{"compound": "CdMg₂O₈Zn₅", "space_group": "P3m1", "system": "neutral cadmium antisite on the magnesium site (site 2 of 2), simulation box of 48 atoms", "method": "GW (G₀W₀@PBE)", "calculated largest eigenvalue gap in the neighborhood of the Fermi level [eV]": 1.377, "calculated E_LUMO − E_HOMO [eV]": 1.377}
{"compound": "Ga₂PdRu", "space_group": "Fm3̄m", "system": "neutral gallium antisite on the palladium site, 32 atoms per supercell, pure elements as reference", "method": "HSE06", "remark": "doubtful: it includes the strain energy of another functional's geometry", "E_f [eV]": 3.02}
{"compound": "AuBr₄Cl₂CuRb₂", "space_group": "I4/mmm", "method": "PBEsol", "electron effective mass [m_0]": 0.23}
{"compound": "PtSSe₃Zr", "space_group": "Pm", "method": "r2SCAN+D3(BJ)", "E_f [eV atom⁻¹]": -0.97}
{"compound": "YMoN3", "space_group": "P21/m", "method": "r2SCAN", "directionally averaged hole effective mass (harmonic mean) [m_0]": 0.750}
{"compound": "Au₄Sc₅Zr", "space_group": "P4/mmm", "system": "substitutional zinc on the gold site (site 2 of 2), 1 out of 16", "method": "r2SCAN", "lattice parameter a [angstrom]": 3.334, "lattice parameter c [angstrom]": 18.20, "average bond length at the dopant site (8 nearest neighbors) [angstrom]": 2.924, "change in average atomic volume [%]": -0.182}
{"compound": "HfN₆Nb₃V₂", "space_group": "P3m1", "system": "neutral vanadium vacancy (site 1 of 2), 48 atoms per supercell, pure elements as reference", "method": "rMS-RPBEl", "remark": "doubtful: it includes the strain energy of another functional's geometry", "E_f [eV]": 3.05}
{"compound": "IrB3", "space_group": "P63/mmc", "system": "(11-20) surface, 4.4 Å film", "method": "TM", "E_vac − EF [eV]": 5.24}
{"compound": "As₄Nb₅Pd₄", "system": "film with its surfaces parallel to the (110) planes, thickness of about 7 Å, with substitution of the outermost Pd by Ni", "method": "PBEsol", "density of electronic states g(E) within roughly 0.2 eV on either side of the Fermi level [states/eV per atom]": 0.467}
{"compound": "Ge₄N₈SiZr", "space_group": "R3m", "system": "neutral nitrogen vacancy (next to 3 Ge and 1 Si), simulation box of 28 atoms", "method": "TPSS", "remark": "doubtful", "total magnetic moment per cell [μB]": 0.495, "largest on-site spin moment [μB]": 0.059}
{"compound": "O₆Si₂V", "space_group": "C2/c", "system": "(0 0 1) surface plane, t_film = 7.5 Å", "method": "HSE06", "largest on-site spin moment [μB]": 1.637}
{"compound": "ordered Hf₀.₂Zr₀.₈Zn", "space_group": "P4/mmm", "method": "HISS", "density of electronic states g(E) within roughly 0.2 eV on either side of the Fermi level [states/eV per atom]": 0.184}
{"compound": "CrV2MoN4", "space_group": "P3m1", "system": "(11-20) surface, 5.5 Å film", "method": "PBEsol", "density of electronic states g(E) within roughly 0.2 eV on either side of the Fermi level [states/eV per atom]": 0.702, "spin polarization ratio near the Fermi energy [%]": 0.05, "largest on-site spin moment [μB]": 1.141}
{"compound": "Au₄Pd₃Sc₂", "space_group": "C2/m", "method": "LDA", "E_f [eV atom⁻¹]": -0.72}
{"compound": "Bi₄Cs₃H₄Rb", "space_group": "P1", "method": "PBEsol", "E_f [eV atom⁻¹]": -0.16}
{"compound": "Co₆Ga₅Hf", "space_group": "Cmmm", "system": "(0 1 0) surface plane, t_film = 12.2 Å", "method": "PBEsol", "largest on-site spin moment [μB]": 0.000}